First-principles data

formula & space group & system & method & result \\
\hline
ZrTi$_{2}$O$_{6}$ & Cm & - & r²SCAN & average Bader charge of Zr 2.74 e; average Bader charge of Ti 2.34 e; average Bader charge of O -1.24 e \\
LaCo6Ge6 & P6/mmm & - & r²SCAN & interband ε$_{2}$ at 0.5 eV 36; interband ε$_{2}$ at 0.75 eV 62; interband ε$_{2}$ at 1 eV 39; interband ε$_{2}$ at 1.25 eV 32; interband ε$_{2}$ at 1.5 eV 28; interband ε$_{2}$ at 2 eV 21 \\
Bi$_{2}$MgF$_{12}$ & P$\bar{1}$ & - & r²SCAN+rVV10 & shear elastic modulus 19.8 GPa; tensile modulus 48.0 GPa; ν 0.21; crystal density 5.61 g/cm^3; bulk modulus B 27.0 GPa; universal anisotropy factor A$_{U}$ 0.63 \\
YAl4Sn & F-43m & 119Sn Mössbauer spectrum & r²SCAN & Sn Mössbauer shift δ (w.r.t. CaSnO$_{3}$ or SnO$_{2}$) 2.56 mm/s; Sn Mössbauer ΔE$_{Q}$ 0.00 mm/s \\
Ho$_{4}$O$_{4}$(BO$_{3}$)Cl & P2$_{1}$/c & - & r²SCAN & magnitude of the Cl quadrupole coupling constant 6.76 MHz; highest nuclear quadrupole resonance frequency of chlorine 3.43 MHz \\
YGa4 & P21/m & - & r²SCAN & plasma energy ħω_p 4.23 eV; Fermi velocity v$_{F}$ (rms) 7.54 ×10⁵ m/s; ρλ 22.2 ×10⁻¹⁶ Ω m²; minimum plasma energy ħω_p 2.50 eV; Drude plasma energy (maximum over directions) 5.06 eV; best-axis ρλ 15.9 ×10⁻¹⁶ Ω m² \\
HfNb$_{3}$Zn$_{8}$ & P3m1 & - & r²SCAN & hafnium 5d density of states at the Fermi energy per eV per hafnium atom 1.20; niobium 4d density of states at the Fermi energy per eV per niobium atom 1.08; zinc 3d density of states at the Fermi energy per eV per zinc atom 0.016 \\
CoPt$_{6}$Cu & Fm$\bar{3}$m & - & r²SCAN & plasma energy ħω_p 5.59 eV; Fermi velocity v$_{F}$ (rms) 4.60 ×10⁵ m/s; ρλ 8.01 ×10⁻¹⁶ Ω m²; charge-current spin polarization P$_{j}$ 25 % \\